At the MACE-MPA-0 (machine-learned potential) level, SnPbGe10 (Cm) shows a bulk modulus of 60 GPa.